ordered Cd0.6Zn0.4Se0.4S0.4Te0.2 in Imm2
functional: SevenNet-l3i5 (machine-learned potential)
polycrystalline shear wave velocity: 1.847 km s⁻¹
elastic Debye temperature θD: 206.5 K

YLu3Zr2P6 in Amm2
functional: PET-OMat-S (machine-learned potential)
polycrystalline shear wave velocity: 3.160 km s⁻¹
elastic Debye temperature θD: 381.6 K

ordered Na1.75Li0.25Te in P-43m
functional: PET-OMat-S (machine-learned potential)
polycrystalline shear wave velocity: 1.845 km s⁻¹
elastic Debye temperature θD: 193.2 K

Ru3As7P5 in P1
functional: GGA-PBEsol
polycrystalline shear wave velocity: 3.716 km s⁻¹
elastic Debye temperature θD: 474.1 K

NaAsTi2O6 in C2/m
functional: GGA-PBEsol
polycrystalline shear wave velocity: 3.561 km s⁻¹
elastic Debye temperature θD: 497.5 K

VMn3Sn2C2 in P3m1
functional: GGA-PBEsol
polycrystalline shear wave velocity: 3.182 km s⁻¹
elastic Debye temperature θD: 456.0 K

AgCuZn2 in Pmmn
functional: GGA-PBEsol
polycrystalline shear wave velocity: 1.784 km s⁻¹
elastic Debye temperature θD: 250.5 K

CuAg3Ge2Se2Te4 in P1
functional: PET-OMat-S (machine-learned potential)
polycrystalline shear wave velocity: 1.481 km s⁻¹
elastic Debye temperature θD: 161.6 K

Sc2In3AlN6 in C2/m
functional: GGA-PBEsol
polycrystalline shear wave velocity: 4.176 km s⁻¹
elastic Debye temperature θD: 613.5 K

AgAlTeSe in I2_12_12_1
functional: PET-MAD-S 1.6+D3(BJ) (machine-learned potential)
polycrystalline shear wave velocity: 1.698 km s⁻¹
elastic Debye temperature θD: 189.8 K

ordered CuGe2Sb0.5As2.5 in Cm
functional: PET-OMat-S (machine-learned potential)
polycrystalline shear wave velocity: 2.153 km s⁻¹
elastic Debye temperature θD: 249.0 K

Pt2Cu2AsPS4 in Cm
functional: PET-MAD-S 1.6 (machine-learned potential)
polycrystalline shear wave velocity: 2.349 km s⁻¹
elastic Debye temperature θD: 304.4 K